r2SCAN+SOC gives tetragonal O6Rh2Te (space group P4_2/mnm) (remark: The undoped crystal's own electrons and holes change the coefficient by 10 μV/K or more up to 10²⁰ per cm³ at 300 K, up to 10²¹ at 600 K and up to 10²¹ at 900 K, and the second set's often at heavier doping and lower temperature too. Those values, of which some even have their sign reversed, hang on the gap, and on giving electrons and holes the same relaxation time. r2SCAN usually makes a gap too narrow. HSE06 gives these bands a gap of 1.51 eV) an intrinsic a-axis conductivity per unit relaxation time (σ_a/τ) at T = 300 K of 1.4 ×10¹⁸ per Ω m s, an intrinsic a-axis conductivity per unit relaxation time (σ_a/τ) at T = 600 K of 10 ×10¹⁸ per Ω m s, an intrinsic a-axis conductivity per unit relaxation time (σ_a/τ) at T = 900 K of 22 ×10¹⁸ per Ω m s, an intrinsic c-axis conductivity per unit relaxation time (σ_c/τ) at T = 300 K of 0.19 ×10¹⁸ per Ω m s, an intrinsic c-axis conductivity per unit relaxation time (σ_c/τ) at T = 600 K of 1.1 ×10¹⁸ per Ω m s and an intrinsic c-axis conductivity per unit relaxation time (σ_c/τ) at T = 900 K of 2.3 ×10¹⁸ per Ω m s.